Computed values

gaseous Ge(OMe)2 by PBE0-D3(BJ) -> shortest Ge-O distance (centre to ligand) 1.767 Å, longest Ge-O distance (centre to ligand) 1.793 Å, intrinsic atomic orbital charge on the central Ge 0.82 e, Bader charge on the central Ge 1.27 e